HSE06 ΔSCF on r²SCAN geometries run on alpha-aluminum(III) oxide, carbon at the aluminum position complexed with carbon at the oxygen position, charge +3, atom: C with 2 O at 1.48 to 1.51 Å, 1 C at 1.49 Å and 1 Al at 2.16 Å, part of the defect (remark: such values missed their lab check) finished: C 1s XPS chemical shift vs. C on the Al site (q = +1) = -3.82 eV
r²SCAN ΔSCF on r²SCAN+rVV10 geometries run on amorphous SiO2 with 4.1 OH per nm², C atom (in C4H12NSi; bonded to 2 H, N and C; one of 2 alike) of the adsorbed product of the step O-H* + SiH2(NEt2)2 → O-SiH2(NEt2)* + HNEt2, coverage 0.69 per nm² (remark: not checked against measurements; one small patch, and a learned potential made the glass; the surface is metastable, as it has a lower form; the product may have lower forms) finished: core-level C 1s binding-energy shift (relative to C bonded to 2 H, N and C in gaseous SiH2(NEt2)2) = -0.04 eV, initial-state part of the C 1s shift (relative to C bonded to 2 H, N and C in gaseous SiH2(NEt2)2) = 0.68 eV, final-state (screening) part of the C 1s shift (relative to C bonded to 2 H, N and C in gaseous SiH2(NEt2)2) = -0.72 eV
PBEsol ΔSCF on HSE06 geometries run on SiO2 on the polar faces of 4H-SiC, C atom (bonded to 1 H at 1.08 Å and 3 Si at 1.86 to 1.88 Å; bonded to the added H; 3.9 Å into the 4H-SiC from the interface at the Si face (0001) of 4H-SiC) (the higher in binding energy of 2 such) at a Si vacancy with added 4 H (charge 0; 3.2 Å into the 4H-SiC from the interface at the Si face (0001) of 4H-SiC) in a stack (remark: atoms' shifts narrowly missed their lab check; one small model of the interface) finished: C 1s binding energy shift with respect to the average in the interior of defect-free 4H-SiC = 0.04 eV, initial-state term of the C 1s XPS chemical shift, measured from the mean peak position within the 4H-SiC of the defect-free model = -0.21 eV, screening contribution to the C 1s binding-energy shift, referenced to the average peak position inside the 4H-SiC without the defect = 0.25 eV
HSE06 ΔSCF on r²SCAN+rVV10 geometries run on hydrogen-passivated Si(100)-2×1 surface with a single H on every dimer atom, C atom (in C4H9O; bonded to 3 H and C) of reacted butanal (turned into C4H9O (with H from the slab, on Si)), adsorbed at an areal density of 0.85/nm² (remark: not checked against measurements; other products may be lower) finished: core-level C 1s binding-energy shift (relative to C bonded to 3 H and C in gaseous butanal) = -1.34 eV
r²SCAN ΔSCF on r²SCAN+rVV10 geometries run on amorphous HfO2 with 6.7 F atoms/nm², C atom (bonded to 3 H and N; one of 2 alike) of intact adsorbed SiMe3(NMe2), adsorbed at an areal density of 0.84/nm² (remark: not checked against measurements; one small patch, and a learned potential made the glass; the surface is metastable, as it has a lower form) finished: C 1s core-level shift relative to C bonded to 3 H and one N in gas-phase SiMe3(NMe2) = 0.23 eV, C 1s core-electron binding-energy shift excluding final-state relaxation, relative to C coordinated by 3 H and N in gas-phase SiMe₃(NMe₂) = 1.44 eV, C 1s final-state shift relative to C bonded to 3 H and N in gas-phase DMATMS = -1.21 eV
r²SCAN ΔSCF on r²SCAN+rVV10 geometries run on bare Ru(0001), C atom (bonded to 2 H and 2 C; one of 2 alike) of intact adsorbed (benzene)(1,3-cyclohexadiene)ruthenium, coverage 0.99 per nm² (remark: not checked against measurements; partly dissociated, with a bond stretched by over 18%; at best metastable, as a reacted form is lower; the hole is probably overscreened in this small cell; a charge-transfer final state, so the main line may lie higher) finished: core-level C 1s binding-energy shift (relative to C bonded to 2 H and 2 C in gaseous Ru(C6H6)(chd), after adding the adsorbate-free surface's work function) = 0.23 eV, final-state (screening) part of the C 1s shift (relative to C bonded to 2 H and 2 C in gaseous Ru(C6H6)(chd), after adding the adsorbate-free surface's work function) = -1.67 eV
RPBE ΔSCF on r²SCAN+rVV10 geometries run on clean (100) surface of TiN, C atom (bonded to 2 C and O, and to Ti of the surface) of intact adsorbed acetylacetone (enol), adsorbed at an areal density of 0.86/nm² (remark: not checked against measurements) finished: core-level C 1s binding-energy shift (relative to C bonded to O and 2 C in gaseous Hacac, 1.31, 1.38 and 1.49 Å from its heavy neighbours, after adding the adsorbate-free surface's work function) = -4.76 eV
r²SCAN ΔSCF on r²SCAN+rVV10 geometries run on bare Mo(110), C atom (bonded to 3 H and C; C-C 1.51 Å) of intact adsorbed acetone, coverage 0.89 per nm² (remark: not checked against measurements) finished: core-level C 1s binding-energy shift (relative to C bonded to 3 H and C in gaseous acetone, after adding the adsorbate-free surface's work function) = -1.92 eV, initial-state part of the C 1s shift (relative to C bonded to 3 H and C in gaseous acetone, after adding the adsorbate-free surface's work function) = 0.53 eV, final-state (screening) part of the C 1s shift (relative to C bonded to 3 H and C in gaseous acetone, after adding the adsorbate-free surface's work function) = -2.45 eV
RPBE ΔSCF on r²SCAN+rVV10 geometries run on Ir(111), with a quarter layer of O in fcc hollows (2×2), C atom (bonded to H, N and C; one of 2 alike) of intact adsorbed pyridine, coverage 0.98 per nm² (remark: not checked against measurements; at best metastable, as a reacted form is lower) finished: core-level C 1s binding-energy shift (relative to C bonded to H, N and C in gaseous pyridine, after adding the adsorbate-free surface's work function) = -0.90 eV
PBEsol ΔSCF on r²SCAN+rVV10 geometries run on bare RuAl(110), C atom (bonded to 3 H and Si; one of 3 alike) of intact adsorbed SiMe3Cl, coverage 1.00 per nm² (remark: not checked against measurements; at best metastable, as a reacted form is lower; the hole is probably overscreened in this small cell; a charge-transfer final state, so the main line may lie higher) finished: ΔBE(C 1s) vs. C bonded to 3 H and Si in Me3SiCl(g) after adding Φ of the adsorbate-free surface = -0.07 eV
PBEsol ΔSCF on r²SCAN geometries run on 4H-SiC in P63mc, interstitial C next to interstitial O, 4H polytype, charge 0, on the C site with 4 Si at 1.88 to 1.90 Å, atom: C with 2 C at 1.52 to 1.53 Å and 2 Si at 1.72 to 2.01 Å, part of the defect (remark: such values missed their lab check) finished: C 1s binding energy minus its site-averaged value in the defect-free lattice = -0.29 eV
PBEsol ΔSCF on r²SCAN+rVV10 geometries run on amorphous Si3N4 with areal densities of 4.3 × 10¹⁴ NH2/cm² and 4.3 × 10¹⁴ NH/cm², C atom (in C4F5; bonded to 2 C and F; C-C 1.33 to 1.43 Å, C-F 1.37 Å) of reacted hexafluorobutadiene (split into C4F5 (on N) and F (on Si)), adsorbed at an areal density of 0.86/nm² (remark: not checked against measurements; one small patch, and a learned potential made the glass; the surface is metastable, as it has a lower form; other products may be lower; less sure, as electrons probably drifted into a level that the hole pulls down) finished: core-level C 1s binding-energy shift (relative to C bonded to 2 C and F in gaseous C4F6) = -2.70 eV
PBEsol ΔSCF on r²SCAN+rVV10 geometries run on Rh(111) (clean surface), C atom (in CO; bonded to O, and to 3 Rh of the surface; one of 2 alike) of reacted dicobalt hexacarbonyl tert-butylacetylene (split into C10H10Co2O4 (on Rh) and 2 × CO (on Rh)), adsorbed at an areal density of 1.01/nm² (remark: not checked against measurements; other products may be lower) finished: core-level C 1s binding-energy shift (relative to C bonded to O and Co in gaseous CCTBA, after adding the adsorbate-free surface's work function) = -2.48 eV